Calculated properties

formula  system  functional  length of the newly formed Si-C bond in the product [Å]
otherwise hydrogen-covered (0001) face of 4H-SiC with bilayer steps  reaction SiHCl(g) → SiHCl* (addition to dangling bonds; one Si atom bonds to the bare site) at a bare C atom at a step's edge, adjacent C-H group, surface supercell of 2.62 nm²  r²SCAN+rVV10  1.90